Sm-doped tetragonal (P42/nmc) HfO2 with Sm on 18.8% of cation sites and compensating vacancies on 4.69% of O sites, fully relaxed, single Hf26Sm6O61 SQS
functional: r²SCAN+rVV10
remark: the tetragonal cell is distorted, and is tetragonal only on average; nearer to cubic than to tetragonal
average Bader charge of Sm: 2.22 e
average Bader charge of Hf: 2.73 e
average Bader charge of O: -1.38 e

amorphous SiO2 with 4.1 OH per nm², reaction OH* + phenol → OPh* + H2O, 1.45 nm² cell
functional: optB88-vdW//r²SCAN+rVV10
remark: r2SCAN+rVV10 missed its lab check on barriers; one patch of a glass that a learned potential made; the adsorbed and transition states count from slightly different forms of the surface; the slab has a lower form
ETS − EIS, with the adsorbed state as initial state (IS): 1.52 eV

the fifth intermediate in the aqueous cleavage of the Si-N bond of Si(NH2)3-NHSiH3 (a cluster model of silicon nitride) by H2SO4, 3 further explicit waters, etchant at 1 mol/L, its parts already together, associative path; at this point: adduct
functional: ωB97M-V/SMD//B3LYP-D4
Wiberg bond order (WBO) of the silicon–nitrogen bond to the leaving group: 0.50
intrinsic atomic orbital (IAO) charge on the Si center: 1.72 e
IAO atomic charge on the departing N atom: -0.96 e

bare rutile TiO2(110), top Ti atom (originally bonded to 5 O) carrying 1 CF3COO (the surface has 1 H on its O atoms), 1.15 nm² cell
functional: r²SCAN+rVV10
remark: sensitive to the slab's thickness
q_Bader(Ti): 2.38 e
overall QTAIM (Bader) charge of the ligands: -0.68 e
Δz(Ti), outward positive: 0.15 angstrom
smallest bond length linking the titanium atom to the surface: 1.91 angstrom
remaining back-bond count of the Ti atom to the surface: 5

reaction tmm* + O* → CH2C(CH)CH2* + OH* on Ru(10-15), tmm: trimethylenemethane
functional: r²SCAN+rVV10//rev-vdW-DF2
remark: the same calculation in rev-vdW-DF2 missed its lab check
activation energy relative to the separately adsorbed reactants: 1.69 eV

YTe2 (P4/nmm), r2SCAN structure
functional: r²SCAN+SOC + Boltzmann transport with a constant relaxation time
remark: the same calculation in r2SCAN missed its lab check on Hall coefficients for a constant mean free path; without dispersion, so weakly bound layers or chains may lie too far apart; may not be converged; so anisotropic that a polycrystal's value can lie far from the mean; numerically unsure, as it hardly conducts in one direction
ordinary Hall effect (OHE) coefficient in a weak a-axis magnetic field at 295 K (negative for electrons): -23.3 ×10⁻¹⁰ m³/C
ordinary weak-field Hall coefficient at 295 K with the field along the c axis (negative for electron-like carriers): 0.619 ×10⁻¹⁰ m³/C
ordinary RH at 295 K (low-field limit, directional average, negative if electron-like): -15.3 ×10⁻¹⁰ m³/C

insertion channel of the gas-phase SiH2 + BBr3 reaction leading to BBr2SiH2Br
functional: CCSD(T)//ωB97X-D3(BJ)
ΔrH(298 K): -236.0 kJ mol⁻¹

the transition state of the gas-phase silylation Rh(acac)(cod) + SiH4 → Rh(SiH3)(cod) + Hacac, singlet path, step 2 of 2; Hacac: acetylacetone (enol), acac: acetylacetonate, cod: 1,5-cyclooctadiene
functional: ωB97X-D3(BJ)
unsigned imaginary frequency νi: 182 1/cm
Rh–H bond length (additional bond between the reactants): 1.52 angstrom
bond order (Mayer) of the additional Rh···H bonding interaction between the reactants: 0.72
net Hirshfeld charge on the first reactant moiety: 0.12 e

surface dissociation step SiCl2N(CH3)2* + * → SiClN(CH3)2* + Cl* on Ni/Si-terminated NiSi(111)
functional: RPBE//rev-vdW-DF2
remark: not checked against measurements; the surface itself rearranges
energy of reaction with all species adsorbed separately: -0.41 eV

lone Li atom on free-standing defective graphene with a two-atom vacancy
functional: HSE06+rVV10 on r²SCAN+rVV10 geometries
remark: not checked against measurements
ΔE‡ for passage through the sheet, relative to the landing site: 1.41 eV

InGaZnO4 in a low-density amorphous state at 5.53 g/cm³, In atom (bonded to 5 O; to 6 O without the defect; 3.84 Å from the defect) at interstitial H (charge -1; as H on metal; nearest metals Ga at 1.5 Å, Ga at 2.5 Å, Zn at 2.8 Å, Ga at 3.3 Å and Ga at 3.4 Å)
functional: LAK on r²SCAN geometries
remark: such values missed their lab check, which had only other elements; a learned potential made the glass; usually not the lowest form at this charge; includes a lasting rearrangement of the glass
C_Q(¹¹⁵In): 291 MHz

CH3C(C)N(ads) → CH2C(C)N(ads) + H(ads) on Al-terminated Al3Ta(110)
functional: r²SCAN+rVV10//rev-vdW-DF2
remark: not checked against measurements
energy of reaction with all species adsorbed separately: 1.02 eV

dissociative electron ionisation of an isolated TiH2F2 molecule giving neutral TiH2F, F⁺ and 2 outgoing electrons
functional: ωB97M-V//ωB97X-D3(BJ)
remark: not checked against measurements; an electronic state is unsure
0 K thermochemical threshold energy: 23.41 eV

amorphous In-Ga-Zn-O (In:Ga:Zn = 4:2:3), O atom (bonded to 3 In; 3.12 Å from the defect) at an O vacancy holding one H (charge +1; as H on metal; the missing O was bonded to 3 In; nearest metals In at 2.0 Å, In at 2.5 Å, Zn at 2.8 Å, In at 2.9 Å and In at 3.3 Å)
functional: r²SCAN
remark: not checked against measurements; a learned potential made the glass; without the cell's charged background, about 0.2 eV higher per unit of positive charge; with the core hole its sign may differ
initial-state O 1s core-level binding energy shift relative to the O average in the defect-free film: -0.37 eV
initial-state O 1s core-level shift (CLS) from the same atom's binding energy in the pristine structure: 0.11 eV

clean Si(001)-2×1, reaction PCl3(g) → PCl2* + Cl* (dissociative adsorption; the two halves go to opposite ends of two neighbouring dimers) at whichever two nearby dimer atoms give the lowest path (bare Si and bare Si), 2.36 nm² cell
functional: transition-state theory on r²SCAN+rVV10
remark: this method missed its lab check on barriers
log k (base 10, s⁻¹) referenced to the adsorbed state, T = 800 °C: 10.8
log k (base 10, s⁻¹) referenced to the adsorbed state, T = 1000 °C: 11.1

amorphous Al2O3 surface bearing 7.2 OH groups per nm², reaction C4H10O3P* + H* → BuPO3H2 at a full inhibitor layer of butylphosphonic acid (bound by BuPO3H2 + OH* → PC4H10O3* + H2O; 5.4 per nm²), 1.11 nm² supercell
functional: ωB97M-V//r²SCAN+rVV10
remark: r2SCAN+rVV10 missed its lab check on layers' densities and losses; a higher saddle may lie on the way; one patch of a glass that a learned potential made; the slab has a lower form
activation energy barrier: 1.18 eV

amorphous In-Ga-Zn-O (In:Ga:Zn = 2:1:1), O atom (neighbours Ga at 1.80 Å (which has 3 O), Ga at 2.01 Å (5 O), In at 2.11 Å (6 O); 2.75 Å from the defect) at an O vacancy (charge +1; the missing O was bonded to 2 In and 1 Ga; nearest metals Ga at 1.8 Å, In at 2.1 Å, In at 2.4 Å, In at 2.8 Å and Ga at 3.4 Å)
functional: HSE06 on r²SCAN geometries
remark: a learned potential made the glass; this form is never the stable one in HSE06
integrated s spin density within the atom's PAW sphere: 0.004 electrons
α minus β p-electron population in the atom's PAW sphere: 0.065 electrons

monoclinic hafnia (P21/c), H-N pair (H_i–N_O), charge +2, at a 3-fold site of O, C1 symmetry, local vibrational mode: the 3rd highest of 3, mainly a stretch of O-N
functional: RPBE at r²SCAN's lattice
remark: its lab check passed, but had no case like this
ν_harm: 856 1/cm

amorphous In-Ga-Zn-O (In:Ga:Zn = 2:1:2), O atom (bonded to 1 In, 1 Ga and 1 Zn; 3.50 Å from the defect) at an O vacancy (charge 0; the missing O was bonded to 2 In and 2 Zn; nearest metals In at 2.0 Å, In at 2.2 Å, Zn at 2.6 Å, Zn at 3.1 Å and In at 3.7 Å)
functional: r²SCAN
remark: not checked against measurements; a learned potential made the glass; it may ionize in a larger cell; with the core hole its sign may differ
initial-state O 1s core-level binding energy shift relative to the O average in the defect-free film: -0.01 eV
initial-state O 1s core-level shift (CLS) from the same atom's binding energy in the pristine structure: 0.18 eV

reaction of liquid water with GeH(SiH3)F-H (a cluster model of SiGe) that breaks the Ge-H bond, extra explicit H2O: 3, medium: pure water, mechanism: associative
functional: r²SCAN-D4/SMD//B3LYP-D4
remark: this method missed its lab check; the change with temperature is unreliable; ωB97M-V's barriers for Ge and SiGe are far above those from measured etch rates
log₁₀(k_TST/s⁻¹) per bond (pure H₂O, 80 °C): -4.9
log₁₀(k_TST/s⁻¹) per bond (pure H₂O, 160 °C): -3.1

thermal atomic layer deposition of TiSi2 on the Si-terminated (021) surface of C49-phase TiSi2 (lattice parameters a < c < b) using TiI4 followed by Si3H8, doses: 10 Pa for 2 s then 100 Pa for 10 s, with 5 s purges
functional: a mean-field microkinetic model on rev-vdW-DF2 (worse than guessing on published processes)
remark: this model missed its lab check; some by-products' volatility is assumed; self-limited growth
net Si growth per cycle at 300 °C: 2.3 atoms/nm²
net Ti growth per cycle at 300 °C: 1.1 atoms/nm²
net Si growth per cycle at 400 °C: 3.3 atoms/nm²
net Ti growth per cycle at 400 °C: 1.7 atoms/nm²

interstitial B at the Σ5 (310)[001] symmetric tilt grain boundary in CsCl-type RhAl, most stable site, one solute atom per 0.84 nm²
functional: r²SCAN
d_min(B-Rh) at the B solute: 2.20 angstrom
d_min(B-Al) at the B solute: 2.30 angstrom
Bader charge of the B solute: -0.49 e
atomic magnetic moment of the B solute, Hirshfeld partitioning: 0.00 μ_B
Voronoi cell volume of the B solute: 9.7 Å³

HfCo6Ge6 (P6/mmm), geometry optimized at the r²SCAN level
functional: r²SCAN+SOC + Boltzmann transport with a constant mean free path
remark: the same calculation in r2SCAN missed its lab check; so anisotropic that a polycrystal's value can lie far from the mean
ordinary Hall effect (OHE) coefficient in a weak a-axis magnetic field at 295 K (negative for electrons): 0.471 ×10⁻¹⁰ m³/C
ordinary weak-field Hall coefficient at 295 K with the field along the c axis (negative for electron-like carriers): 5.07 ×10⁻¹⁰ m³/C
ordinary RH at 295 K (low-field limit, directional average, negative if electron-like): 2.00 ×10⁻¹⁰ m³/C

La substituting for Al in amorphous Al2O3 sandwiched between Mo(110) electrodes, interface 1, 2.7 Å from the electrode's outer plane, site bound to 4 O, 8.9×10¹³ /cm²
functional: PBEsol
remark: one site in one model; includes a wider rearrangement of the stack; only its sign was checked against measurements
shift in electron barrier height (positive if the EWF increases): 0.14 eV